## bare (001) surface of C54-TiSi2, C atom (bonded to H, 2 C and Ru, and to Ti of the surface) of intact adsorbed RuCp2, 0.64 nm⁻² coverage
r2SCAN on r2SCAN+rVV10 geometries results
remark: the thin slab distorts; the surface is metastable, as it has a lower form; partly dissociated, with a bond stretched by over 18%; a bond of the surface opens
ground-state QTAIM charge of C: -0.32 e
QTAIM charge of C in the presence of the core hole, including the hole's charge: -1.20 e
adsorbate Bader electron gain in the core-hole state (overstates charge transfer): 0.73

## reactant complex of the gas-phase abstraction Mo((CH3)3CN)2(N(CH3)2)2 + H → Mo((CH3)3CN)2(CH3NCH2)(N(CH3)2) + H2, in the doublet electronic state
PW6B95-D3(BJ)//ωB97X-D3(BJ) results
remark: not checked against measurements
enthalpy minus the summed enthalpies of the isolated reactants, all at 298 K: -2.3 kJ mol⁻¹

## amorphous In-Ga-Zn-O (In:Ga:Zn = 1:2:1), O atom (neighbours Ga at 1.84 Å (which has 4 O), Zn at 1.93 Å (4 O), Zn at 1.96 Å (4 O)), quenched, defect-free, sample ID 8, 1 eV broadening applied, energy calibrant: measured ZnO peak
r2SCAN with a full core hole results
remark: such values missed their lab check; a learned potential made the glass
leading-edge position of the O K-edge XAS at σ_abs = 0.25 Mb: 532.23 eV
intensity-weighted mean energy of the O K-edge absorption (528–548 eV): 538.64 eV
O K-edge NEXAFS peak position (1st of 3): 534.1 eV
energy of the 2nd of 3 maxima in the oxygen K-edge X-ray absorption spectrum: 537.4 eV
photon energy at the 3rd of 3 O K-edge absorption maxima: 547.2 eV

## gallium(III) nitride in P6_3mc, hexagonal, brittle cleavage along a (10-10) sheet of P solutes occupying N lattice sites, B4 structure, planar density of phosphorus atoms 1.51/nm², equivalent to 1 in 4 primitive cells of the plane, zero net cell charge, atomic layers 1.84 Å apart at the cleavage plane, each half ending in Ga and N
r²SCAN results
unrelaxed separation energy at an opening displacement of 0.25 Å: 0.474 J m⁻²
unrelaxed separation energy at an opening displacement of 0.45 Å: 1.152 J m⁻²
unrelaxed separation energy at an opening displacement of 0.65 Å: 1.850 J m⁻²
unrelaxed separation energy at an opening displacement of 0.9 Å: 2.609 J m⁻²
unrelaxed separation energy at an opening displacement of 1.4 Å: 3.601 J m⁻²
unrelaxed separation energy at an opening displacement of 2.2 Å: 4.221 J m⁻²